According to SCAN, Hf3Ti5Si8 in Pm has a N(E) within ~0.4 eV of EF of 0.351 states/eV per atom.
At the LDA level, violarite (FeNi₂S₄) shows a N(E) within ~0.4 eV of EF of 0.544 states/eV per atom.
At the LDA level, Co₄NiSi₁₀ in Immm, No. 71 (under biaxial strain of +0.8% in the (001) plane) shows a N(E) within ~0.4 eV of EF of 0.302 states/eV per atom.
According to PBEsol, Bi3TiAl2O9 in P4/mmm (remark: doubtful) has a N(E) within ~0.4 eV of EF of 0.181 states/eV per atom.
At the LDA level, Co₃Ni₄Sn₄ in P3m1, No. 156 shows a N(E) within ~0.4 eV of EF of 0.928 states/eV per atom and a largest local magnetic moment (spin contribution) of 0.000 μB.
According to r2SCAN, Hf₃N₆Ti₂Zr in P-1, No. 2 (under biaxial strain of +1.6% in the (001) plane) has a N(E) within ~0.4 eV of EF of 0.370 states/eV per atom, an elastic strain energy of 8.335 meV per atom and a mean in-plane stress (negative in compression) of 7.358 GPa.
According to LDA, Hf2TiN3 in P2/m has a N(E) within ~0.4 eV of EF of 0.364 states/eV per atom.
At the SCAN level, NbW2MoS8 in Pmm2 shows a N(E) within ~0.4 eV of EF of 0.216 states/eV per atom.